Crystal & Symmetry & Case & Functional & Result \\
\hline
Pd2AsTe & P21/c & (100) surface, 8.1 Å film & DFT (r2SCAN) & average DOS within approximately ±0.2 eV of the Fermi level 0.393 states/eV per atom \\
Rh3In & I4/mmm & (100) surface, 7.9 Å film & rev-vdW-DF2 & average DOS within approximately ±0.2 eV of the Fermi level 1.256 states/eV per atom \\
VRh2Ga & P4/mmm & (110) surface, 5.9 Å film & hybrid DFT (HSE06) & average DOS within approximately ±0.2 eV of the Fermi level 0.589 states/eV per atom \\
Zn$_9$Mg$_2$Ca & C2/m & (100)-oriented surface, 8.5 Å film & BEEF-vdW & average DOS within approximately ±0.2 eV of the Fermi level 0.392 states/eV per atom \\
Co$_8$W & I4/mmm & (001)-oriented surface, 7.0 Å film & DFT (PBEsol) & average DOS within approximately ±0.2 eV of the Fermi level 1.291 states/eV per atom; spin polarization near E$_F$ -60.02 %; largest on-site spin moment 1.616 μB \\
Al$_4$FeLa & Pmma & (001)-oriented surface, 13.8 Å film & hybrid DFT (HSE06) & average DOS within approximately ±0.2 eV of the Fermi level 0.422 states/eV per atom \\
SrLa4Pt4 & I4/m & - & DFT (PBEsol) & average DOS within approximately ±0.2 eV of the Fermi level 0.606 states/eV per atom; G$_H$ 20.97 GPa; Hill Young's modulus E$_H$ 55.65 GPa; stiffness matrix element C11 84.20 GPa; stiffness matrix element C12 33.59 GPa; stiffness matrix element C13 32.16 GPa \\
ScHfZr2 & Pnma & (001) surface, 6.4 Å film & DFT (PBEsol) & average DOS within approximately ±0.2 eV of the Fermi level 1.125 states/eV per atom \\
Pd$_2$Mg$_5$Sr & Immm & - & DFT (PBEsol) & average DOS within approximately ±0.2 eV of the Fermi level 0.512 states/eV per atom \\
GaZr$_4$PN$_2$ & P$\bar{6}$m2 & (11$\bar{2}$0)-oriented surface, 6.6 Å film & DFT-LDA & average DOS within approximately ±0.2 eV of the Fermi level 0.564 states/eV per atom \\
Ga$_4$Rh$_5$Fe & P4/mmm & (110)-oriented surface, 4.2 Å film & hybrid DFT (HSE06) & average DOS within approximately ±0.2 eV of the Fermi level 0.352 states/eV per atom; largest on-site spin moment 3.662 μB \\
Fe$_2$YGeP & I4mm & (100)-oriented surface, 3.9 Å film & DFT (PBEsol) & average DOS within approximately ±0.2 eV of the Fermi level 0.693 states/eV per atom; spin polarization near E$_F$ -7.67 %; largest on-site spin moment 1.230 μB \\
Sn$_4$Pt$_2$Ir & R$\bar{3}$m & - & HSEsol & average DOS within approximately ±0.2 eV of the Fermi level 0.284 states/eV per atom \\
YNiSiN & P4/nmm & (100) surface, 9.0 Å film & r2SCAN+rVV10 & average DOS within approximately ±0.2 eV of the Fermi level 0.565 states/eV per atom \\
Hf3Co2Au3 & P-62m & (10-10) surface, 18.0 Å film & DFT (PBEsol) & average DOS within approximately ±0.2 eV of the Fermi level 0.619 states/eV per atom \\
Zn$_2$LaSrSi$_2$ & P$\bar{3}$m1 & (11$\bar{2}$0)-oriented surface, 4.2 Å film & r2SCAN+D4 & average DOS within approximately ±0.2 eV of the Fermi level 0.985 states/eV per atom \\